Simulation summary

At the HSE06@PBE level, Al6PAs3Sb2 (P3m1) (under biaxial strain of +1.6% in the (10-10) plane) shows a calculated smallest direct gap of 0.811 eV.
According to HSE06, SnGeSe2 (Pmn21) (-2.25% biaxial strain in the (010) plane, other dimensions held) has a calculated smallest direct gap of 1.032 eV.
According to r²SCAN, Mo4SeTe7 (P3m1) has a calculated smallest direct gap of 0.633 eV.
At the PBE level, HfSnGeSi3N8 (Pm) (pressurized to 6 GPa) shows a calculated smallest direct gap of 2.061 eV.